First-principles data

DFT (PBEsol) predicts that tetragonal Co4Pt5Zn (P4/mmm, no. 123) has a C13 of 183.8 GPa, a C33 of 324.8 GPa, a C44 of 125.4 GPa, a maximum atom-resolved spin moment of 1.920 μB and a Hill-averaged Poisson ratio of 0.302.

DFT (r2SCAN) predicts that the (010) surface plane of orthorhombic OTi6 (Cmmm, no. 65) (film thickness 8.1 Å) has an average nearest-neighbor distance of 2.174 Å, a slab thickness d between the centres of the outermost atoms of 6.734 Å and a smallest interatomic separation of 2.003 Å.

DFT (PBEsol) gives Ir3Co4 (R3m) a cell length a of 2.623 Å, a lattice constant c of 43.23 Å, a crystallographic density D_x of 15.71 g cm⁻³, an average nearest-neighbor distance of 2.508 Å and a smallest interatomic separation of 2.436 Å.

hybrid DFT (HSE06) gives a neutral O interstitial in AgF3 (Im-3) (32-atom cell) a density of states within about 0.4 eV of the Fermi energy of 0.181 states/eV per atom.

DFT (r2SCAN) predicts that the (110) surface plane of tetragonal NTa (I41md, no. 109) (film thickness 13.3 Å) has a conduction band minimum below the vacuum level of 2.61 eV.

r²SCAN+D3(BJ) predicts that an isolated sheet of trigonal As2CuSe (P3m1, no. 156) (2-layer slab) (remark: doubtful) has a work function Φ of 4.34 eV.

DFT (PBEsol) predicts that trigonal CGa6Zr10 (P-31m, no. 162) has a bulk modulus B of 119 GPa.

WC predicts that an isolated sheet of Ge3S4Se8Sn3 has a conduction band minimum below the vacuum level of 5.43 eV.

DFT (r2SCAN) predicts that a silver-on-iridium substitution (Ag_Ir) in tetragonal InIr2Sc (P4/mmm, no. 123) (1 of 16 replaced) has a cell length a of 4.329 Å, a lattice constant c of 3.558 Å, a mean dopant–neighbour distance over the 12 closest atoms of 2.920 Å and a relative change in volume per atom of 0.995 %.

DFT (PBEsol) gives a ruthenium-on-tantalum substitution (Ru_Ta) in orthorhombic O5TaV (Pnma, no. 62) (1 of 4 replaced) (remark: doubtful: the moment doesn't fit the electron count, so bands are partly filled on this k-mesh) a total spin magnetic moment of the cell of 2.5 μB and a maximum atom-resolved spin moment of 1.031 μB.

DFT (r2SCAN) predicts that trigonal Cu2KNaTe2 (P-3m1, no. 164) has a calculated smallest direct gap of 1.089 eV.

hybrid DFT (HSE06) gives Zr4Ir3Co (Pm) a calculated VBM–CBM gap of 0.00 eV.